Calculated properties

Task: estimate the HSE06 result for a neutral W monovacancy (V_W) (site 2 of 3) in MoW5Ta2 (Pbam) (32-atom cell).
Answer: density of states within about 0.4 eV of the Fermi energy 0.424 states/eV per atom

Q: What does r2SCAN+SOC give for Al6NiRu3 (Amm2)?
A: The density of states within about 0.4 eV of the Fermi energy is 0.315 states/eV per atom.

Q: What does r2SCAN+SOC give for Ge2BiInTe5 (P3m1)?
A: The density of states within about 0.4 eV of the Fermi energy is 0.284 states/eV per atom.

Q: What does BLYP give for Bi3TlCs4 (Pmm2)?
A: The density of states within about 0.4 eV of the Fermi energy is 0.469 states/eV per atom.

Q: What does PBEsol give for Fe substituting for Ge (Fe_Ge) in Ti5Ge3 (P63/mcm) (1 in 12)?
A: The density of states within about 0.4 eV of the Fermi energy is 0.824 states/eV per atom.

Task: estimate the HSE06 result for LuLi5 (C2/m).
Answer: density of states within about 0.4 eV of the Fermi energy 0.525 states/eV per atom

Q: What does HSE06 give for a neutral C interstitial defect (C_i) in IrTaSi (Pnma) (24-atom cell)?
A: The density of states within about 0.4 eV of the Fermi energy is 0.226 states/eV per atom.

Q: What does r2SCAN+SOC give for Mo substituting for Rh (Mo_Rh) in L12 Rh3Ta (Pm-3m) (1 in 24)?
A: The density of states within about 0.4 eV of the Fermi energy is 0.587 states/eV per atom.

Task: estimate the HSE06 result for a neutral Ge vacancy (next to 3 Ge and 1 Si) in Ge3Si2C (P3m1) (24-atom cell) (remark: doubtful).
Answer: density of states within about 0.4 eV of the Fermi energy 0.216 states/eV per atom

Task: estimate the r2SCAN result for AgAuTe (C2/m) (remark: doubtful: it relaxed to a cell whose proportions differ from the given one's by over 8%).
Answer: density of states within about 0.4 eV of the Fermi energy 0.132 states/eV per atom

Task: estimate the HSE06 result for a neutral La-on-Rh antisite defect (La_Rh) (6-fold site) in Au2Rh7La3 (C2/m) (36-atom cell).
Answer: density of states within about 0.4 eV of the Fermi energy 0.514 states/eV per atom

Q: What does PBEsol give for C substituting for N (C_N) (next to 1 Al) in AlGa2NAs2 (P3m1) (25% C)?
A: The density of states within about 0.4 eV of the Fermi energy is 0.176 states/eV per atom.